First-principles data

ordered Hf0.5Zr0.5O2 in Pc, #7, Y–N complex (Y_Zr–N_O), chemically ordered alloy, most stable configuration at every charge state | DD-r²SCAN (remark: not checked against measurements) | lowest principal value of the elastic dipole (positive if it expands the crystal) (charge 0): 4.1 eV | middle principal value of the elastic dipole (positive if it expands the crystal) (charge 0): 16.4 eV | highest principal value of the elastic dipole (positive if it expands the crystal) (charge 0): 22.8 eV
amorphous Ga-Zn oxide (Ga:Zn = 1:2), O atom (bonded to 1 Ga and 2 Zn; 3.04 Å from the defect) at an O vacancy (charge 0; the missing O was bonded to 2 Ga and 2 Zn; nearest metals Ga at 1.5 Å, Zn at 1.5 Å, Ga at 1.9 Å, Zn at 2.9 Å and Ga at 3.5 Å) | DFT (r2SCAN) (remark: such values missed their lab check; a learned potential made the glass) | quadrupole coupling C_Q of ¹⁷O: 3.26 MHz | field-gradient asymmetry η: 0.65